formula	symmetry	system	functional	remark	result
Al2CS	No. 115	+4.5% shear deformation between [001] and [110]	PET-OMat-S (machine-learned potential)	-	E_strained − E_unstrained 7.643 meV atom⁻¹; shear stress 3.534 GPa
Ti2Sn2Te3SSe4	P1	+1.2% shear strain between [010] and [001]	optPBE-vdW	-	E_strained − E_unstrained 0.144 meV atom⁻¹; shear stress 0.119 GPa
rock salt SrSe	No. 225	(001) biaxial strain, ε = -3.6%	PET-MAD-S 1.6 (machine-learned potential)	-	E_strained − E_unstrained 32.50 meV atom⁻¹; average in-plane stress (σxx + σyy)/2 (tensile > 0) -5.155 GPa
ZnBaO2	No. 63	(010) biaxial strain, ε = +2%	PET-OMAD-S (machine-learned potential)	-	E_strained − E_unstrained 5.471 meV atom⁻¹; average in-plane stress (σxx + σyy)/2 (tensile > 0) 2.855 GPa
Zn2CdSTe2	No. 119	+1.5% uniaxial strain parallel to [001]	vdW-DF-C09	-	E_strained − E_unstrained 0.619 meV atom⁻¹; longitudinal stress in uniaxial tension (+) or compression (−) 0.538 GPa
InHg2KSe4	No. 23	+4.5% shear deformation between [100] and [010]	PBEsol	-	E_strained − E_unstrained 2.551 meV atom⁻¹; shear stress 0.604 GPa
Al2InNAs2	No. 44	(100) biaxial strain, ε = -0.75%	SOGGA	-	E_strained − E_unstrained 1.237 meV atom⁻¹; average in-plane stress (σxx + σyy)/2 (tensile > 0) -1.322 GPa
Mg2SSe	I-42d	-2% biaxial strain in the (001) plane	PBEsol	-	E_strained − E_unstrained 2.878 meV atom⁻¹; average in-plane stress (σxx + σyy)/2 (tensile > 0) -0.968 GPa
MgHg3SSe2Te	Cm	+2.4% biaxial strain in the (100) plane, other dimensions held	r2SCAN	-	E_strained − E_unstrained 11.00 meV atom⁻¹; average in-plane stress (σxx + σyy)/2 (tensile > 0) 2.400 GPa
ZnNiNa2O4	No. 10	uniaxial ε_[100] = +2.4%, ε⊥ = 0	PET-MAD-S 1.6 (machine-learned potential)	-	E_strained − E_unstrained 3.882 meV atom⁻¹; longitudinal stress in uniaxial tension (+) or compression (−) 5.005 GPa
rock salt TiC	No. 225	+0.5% uniaxial strain parallel to [110]	PET-OMat-S (machine-learned potential)	-	E_strained − E_unstrained 0.295 meV atom⁻¹; longitudinal stress in uniaxial tension (+) or compression (−) 1.863 GPa
CuBa4LiC2O10	No. 121	-0.75% uniaxial strain parallel to [100]	r2SCAN	-	E_strained − E_unstrained 0.315 meV atom⁻¹; longitudinal stress in uniaxial tension (+) or compression (−) -0.967 GPa
CaSiTeO6	No. 188	+4.5% uniaxial strain parallel to [0001]	r2SCAN	-	E_strained − E_unstrained 10.95 meV atom⁻¹; longitudinal stress in uniaxial tension (+) or compression (−) 6.383 GPa
rock-salt BaO	Fm-3m	+0.8% uniaxial strain along [001]	PBEsol	-	E_strained − E_unstrained 0.435 meV atom⁻¹; longitudinal stress in uniaxial tension (+) or compression (−) 0.831 GPa
open-framework Si (Si24)	Cmcm	+3.38% shear strain between [010] and [001]	spline MEAM (force field)	-	E_strained − E_unstrained 2.454 meV atom⁻¹; shear stress 1.104 GPa
Cu3Au-type Pt3Ti	-	-2% uniaxial strain parallel to [111]	EAM (force field)	-	E_strained − E_unstrained 3.707 meV atom⁻¹; longitudinal stress in uniaxial tension (+) or compression (−) -3.934 GPa
3R-WS2	R3m	+4.5% shear strain between [1-100] and [11-20]	r2SCAN+D3(BJ)	-	E_strained − E_unstrained 11.24 meV atom⁻¹; shear stress 4.445 GPa
Al3In2N5	No. 160	ε_biax = +2% in the (0001) plane, all other strains zero	r2SCAN	-	E_strained − E_unstrained 12.32 meV atom⁻¹; average in-plane stress (σxx + σyy)/2 (tensile > 0) 7.636 GPa
AuLa2LiO2Se2	No. 115	(001) biaxial strain, ε = +0.8%	r2SCAN	-	E_strained − E_unstrained 1.028 meV atom⁻¹; average in-plane stress (σxx + σyy)/2 (tensile > 0) 1.052 GPa
Li3ClI2	No. 44	ε_biax = +1.5% in the (001) plane, all other strains zero	r2SCAN	-	E_strained − E_unstrained 1.556 meV atom⁻¹; average in-plane stress (σxx + σyy)/2 (tensile > 0) 0.568 GPa
Ge5Si	No. 119	(001) biaxial strain, ε = +0.8%	rSCAN	-	E_strained − E_unstrained 1.206 meV atom⁻¹; average in-plane stress (σxx + σyy)/2 (tensile > 0) 1.157 GPa
Ge2As2Te5	No. 164	-2.25% uniaxial strain parallel to [11-20]	r2SCAN+rVV10	-	E_strained − E_unstrained 3.625 meV atom⁻¹; longitudinal stress in uniaxial tension (+) or compression (−) -1.896 GPa
α-SnS	-	(100) biaxial strain, ε = +1%	PBEsol	doubtful: it relaxed to a cell whose proportions differ from the given one's by over 8%	E_strained − E_unstrained 1.255 meV atom⁻¹; average in-plane stress (σxx + σyy)/2 (tensile > 0) 0.845 GPa
B2PAs	No. 115	-3.6% uniaxial strain parallel to [100]	rMS-RPBEl	-	E_strained − E_unstrained 19.48 meV atom⁻¹; longitudinal stress in uniaxial tension (+) or compression (−) -13.81 GPa